Computed values

We ran transition-state theory on HSE06-D3(BJ)//r2SCAN+rVV10 with a ωB97M-V cluster correction on the reaction O-Ti(OtBu)3* + H2O → O-Ti(OH)(OtBu)2* + tBuOH (co-reactant's ligand exchange; following O-H* + Ti(OtBu)4 → O-Ti(OtBu)3* + tBuOH; the grafted Ti is bonded to one O of the surface) on α-cristobalite SiO2(101) with 4.9 single silanols per nm² (1.63 nm² cell) (remark: r2SCAN+rVV10 missed its lab check on barriers; a higher saddle may lie on the way; the products lie above the transition state) and found that its log10 of the rate of crossing the barrier in s⁻¹ (from the gas at 1 Torr, per free site, 100 °C) is 1.7, its log10 of the rate of crossing the barrier in s⁻¹ (from the gas at 1 Torr, per free site, 200 °C) is 1.6, its log10 of the rate of crossing the barrier in s⁻¹ (from the gas at 1 Torr, per free site, 300 °C) is 1.6, its log10 of the rate of crossing the barrier in s⁻¹ (from the gas at 1 Torr, per free site, 400 °C) is 1.5, its log10 of the rate constant of crossing the barrier in s⁻¹ (from the adsorbed state, 100 °C) is 3.4 and its log10 of the rate constant of crossing the barrier in s⁻¹ (from the adsorbed state, 200 °C) is 5.2.